First-principles data

dimolybdenum nitride (Mo2N) (R-3m) was studied in vdW-DF3-opt1, where its lowest optical phonon at the zone centre (negative if imaginary) equals 136.8 cm⁻¹. Within PET-MAD-S 1.6+D3(BJ) (machine-learned potential), Al2TeS4 (C2/m) is found to have a lowest optical phonon at the zone centre (negative if imaginary) of 52.18 cm⁻¹. Within rVV10, TeAsCl (P63mc) (+2.4% uniaxial strain along [1-100]) is found to have a lowest optical phonon at the zone centre (negative if imaginary) of 26.97 cm⁻¹. Within DFT (r2SCAN), Na3PSe3S (R3m) is found to have a lowest optical phonon at the zone centre (negative if imaginary) of 65.57 cm⁻¹, a mean electronic relative permittivity of 4.464 and a long-wavelength refractive index (mean over directions) of 2.113.